With r2SCAN meta-GGA, we obtain for NiGe₄ (P3₁21) a formation enthalpy of 0.1 eV atom⁻¹. Calculations on Zn₇Al₂Sn₂GeTe₈ (P4̄m2) with r2SCAN+rVV10 yield a density of 5.30 g cm⁻³, an energy relative to the most stable decomposition products of 39 meV atom⁻¹ and a cohesive energy of 2.88 eV atom⁻¹. Calculations on ZrGe₇ (Cmcm) with r2SCAN meta-GGA (remark: the magnetic order is undecided) yield a largest local moment of 0.15 Bohr magnetons, a volume magnetization μ0M of 0.00 T, a magnitude of the spin polarization at the Fermi level of 0.00 % and a magnetic energy difference ΔE = E_other − EFM (lowest-energy other order) of -3.1 meV per magnetic atom. Calculations on CaIrO3-type Al₂O₃ (Cmcm) with HSE06 hybrid DFT yield a calculated smallest direct gap of 6.49 eV. In experiments on Al2O3 (hR10, R-3c), the band gap is 8.7 eV (ceramic, >99% purity). Calculations on Ti₆MnGe (R3m) with r2SCAN meta-GGA yield a formation enthalpy of -0.2 eV atom⁻¹. Calculations on Ti₃VRu₈Ge₃Si (Pm3̄m) with r2SCAN meta-GGA yield a V/N of 14 Å³ per atom. With r2SCAN meta-GGA, we obtain for rock-salt ScN (Fm-3m) a net spin moment of 0.0 Bohr magnetons per atom. With r2SCAN+DMFT at 600 K with a fixed double counting, paramagnetic, we obtain for Fe₅AlGeSi₃ (R3m) (double counting: fixed, bands: r2scan, kelvin: 600) a DMFT gap in the paramagnetic phase of 0.0 eV, a correlation-induced mass enhancement calculated with DMFT of 1.21, a DMFT electronic specific heat coefficient per formula unit of 4.7 mJ/(mol K²), a largest PM-state long-lived site magnetic moment along one axis calculated with DMFT of 0.05 Bohr magnetons and a largest instantaneous local magnetic moment along one axis from DMFT of 1.56 Bohr magnetons.